Simulation summary

When the abstraction reaction AlH(CH3)2 + Br → AlH(CH2)(CH3) + HBr in the gas phase is calculated with transition-state theory with Eckart tunneling on PBE0-D3(BJ)//ωB97X-D3(BJ) (remark: the pair may be trapped as a complex), the log10 k at 100 °C (high-pressure limit, k in cm³ molecule⁻¹ s⁻¹) is -14.5, the log10 k at 200 °C (high-pressure limit, k in cm³ molecule⁻¹ s⁻¹) is -13.6, the log10 k at 300 °C (high-pressure limit, k in cm³ molecule⁻¹ s⁻¹) is -13.0 and the log10 k at 400 °C (high-pressure limit, k in cm³ molecule⁻¹ s⁻¹) is -12.6. We ran r²SCAN on an O atom (neighbours Zn at 1.95 Å (which has 4 O), In at 2.16 Å (5 O), In at 2.17 Å (5 O); 3.26 Å from the defect) at an O vacancy with one H 3.6 Å away (charge 0; as H on metal; the missing O was bonded to 1 In, 1 Ga and 2 Zn; the metals nearest to the vacant site are In at 2.0 Å, In at 2.0 Å, Zn at 2.1 Å, Ga at 2.6 Å and Zn at 3.3 Å) in non-crystalline In–Ga–Zn oxide with [In]:[Ga]:[Zn] = 1:1:2 (remark: not checked against measurements; a learned potential made the glass; it may ionize in a larger cell; this form is never the stable one in HSE06) and found that its A_iso(¹⁷O) is -80.0 MHz, its ¹⁷O hyperfine coupling Axx (smallest-magnitude principal value) is -72.0 MHz, its intermediate-magnitude principal value of the ¹⁷O hyperfine tensor is -72.0 MHz and its largest-magnitude ¹⁷O A-tensor principal component is -95.0 MHz. When the band of the Ru-C stretch of CH3 bonded to Al and Ru (mixed with the Al-C stretch of CH3 bonded to Al and Ru; one mode per cell) at the reacting site after the step AlMe3 → AlMe2* + Me* on uncovered (0001) face of ruthenium (1.0 nm² cell) is calculated with rev-vdW-DF2 (remark: the product may have lower forms), the bond length averaged over the stretching bonds is 2.285 Å. When the reaction La* + 3 Cl* + 3 C2H6(g) → La vacancy + La(C2H5)3(g) + 3 HCl(g) at a top La atom (originally bonded to 8 Cl) on LaCl3(10-10) (1.96 nm² cell) is calculated with r2SCAN+rVV10 (remark: this method missed its lab check on which materials etch), the overall reaction energy, normalised to the number of atoms removed is 13.12 eV. We ran r²SCAN on a Ga atom (bonded to 4 O; to 5 O without the defect; 2.45 Å from the defect) at an O vacancy holding one H (charge -1; as H on metal; the missing O was bonded to 2 In and 2 Ga; nearest metals Ga at 1.8 Å, In at 2.4 Å, Ga at 2.5 Å, In at 3.1 Å and In at 3.3 Å) in non-crystalline In–Ga–Zn oxide with [In]:[Ga]:[Zn] = 2:3:1 (remark: not checked against measurements; a learned potential made the glass; it may ionize in a larger cell; metals trap two of the electrons, and in HSE06 such forms are almost never as stable as charge +1; without the cell's charged background, about 0.2 eV higher per unit of positive charge; with the core hole its sign may differ) and found that its Ga 1s binding energy shift in the initial-state approximation, relative to the Ga mean in the pristine film is 0.18 eV and its ΔEB(Ga 1s, initial state) with respect to the same site in the defect-free cell is -0.23 eV. We ran HSE on a defect pair of germanium substituting for aluminum and zinc substituting for aluminum (Ge_Al–Zn_Al) in AlN (charge +1, spin 1/2, about C1 symmetry, nucleus: N with 3 Al at 1.84 to 1.89 Å and 1 Zn at 1.96 Å, 3.29 Å from the atom with the most spin) and found that its site-projected net spin of p character (PAW sphere) is 0.043 electrons. We ran r2SCAN molecular dynamics on a recoiling As atom in AlAs (space group F-43m) (bonded to 4 Al, 144-atom cell at 0 K, kicked about 3° off [110], 33° from pointing at a bonded neighbour, on a line that passes 0.2 Å from the As atom 4.0 Å ahead, one trajectory after a recoil of 32.6 eV) and found that its time at which the potential energy reaches its maximum is 190.7 fs, its recoil atom displacement at peak potential energy is 4.97 Å, its d_min(Al–Al) reached in the cell is 1.98 Å, its Al–As distance of closest approach in the simulation cell is 1.79 Å and its d_min(As–As) reached in the cell is 1.72 Å. When the reaction Ni(acac)2* → Ni(CH3C(O)CHC(CH2)O)(acac)* + H* on Al-terminated Ni2Al3(10-11) (acac: acetylacetonate) is calculated with RPBE//rev-vdW-DF2, the intrinsic activation energy of the surface step, from the adsorbed reactant is 0.98 eV and the apparent activation energy relative to the gas-phase reactant is -2.07 eV. We ran HSE on tellurium substituting for oxygen (Te_O) in alpha-quartz SiO2 (charge +1, spin 1/2, about C1 symmetry, nucleus: O with 2 Si at 1.62 to 1.63 Å, 3.12 Å from the atom with the most spin) and found that its isotropic hyperfine parameter a for ¹⁷O is -22.5 MHz, its axial component of the ¹⁷O hyperfine tensor, (A∥ − A_iso)/2 is -5.00 MHz, its ¹⁷O nuclear quadrupole coupling e²Qq/h is -5.40 MHz, its ηQ is 0.32, its atomic spin population (Voronoi partitioning) is 0.046 electrons and its l = 0 projected spin population in the atom's PAW sphere is 0.003 electrons. We ran DD-r2SCAN on copper substituting for lanthanum (Cu_La) in A-type La2O3 (net spin 1 μB at charge -1 and 0 μB at charge -2) (remark: it has rearranged away from the named sites; such values missed their lab check) and found that its Franck–Condon shift dFC in charge state -1, from the geometry of charge state -2 is 1.73 eV and its Franck–Condon shift dFC in charge state -2, from the geometry of charge state -1 is 2.13 eV. We ran harmonic transition-state theory on optB88-vdW//rev-vdW-DF2 on the bond-breaking step HCHO* → HCO* + H* on iodine-precovered molybdenum (110), 6.2 I nm⁻² (1.12 nm² cell) (remark: the same calculation in rev-vdW-DF2 missed its lab check on clean surfaces' barriers; any barrier to entering the layer is left out) and found that its log10 of the reactive sticking coefficient at 300 °C, neglecting site blocking by the layer is 0.0. When a defect pair of germanium substituting for zirconium and nitrogen substituting for oxygen (Ge_Zr–N_O) in monoclinic ZrO2 (charge 0, spin 1/2, on the O site with 3 Zr at a mean 2.09 Å, about C1 symmetry, nucleus: Zr with 6 O at 2.05 to 2.31 Å and 1 N at 2.25 Å, 2.25 Å from the atom with the most spin) is calculated with HSE (remark: this charge is never the stable one; the isotropic part is numerically unsure by about 3 MHz; the isotropic part lacks core polarization), the ⁹¹Zr isotropic hyperfine coupling constant is 14.1 MHz.